{"formula": "single Co adatom on α-cristobalite SiO2(101) with 2.4 OSiMe3 and 2.4 OH per nm²", "case": "unreacted with the surface", "xc": "r2SCAN+rVV10", "remark": "this method missed its lab check; may include a change of the surface itself; an atom lies within the surface", "binding energy relative to the free atom (positive = bound) [eV]": 0.80}
{"formula": "m-hafnia", "case": "substitutional In impurity at the Hf site next to a substitutional Lu impurity at the Hf site, net spin 0 μB at charge 0 and 1 μB at charge -1", "xc": "DD-r2SCAN", "remark": "one charge is never the lowest (negative U); the carrier changes its orbital on the way; one vibration describes it poorly; the host also self-traps holes; such barriers missed their lab check, and real ones can be far lower", "classical hole capture barrier at charge -1 from the configuration coordinate diagram [eV]": 0.43}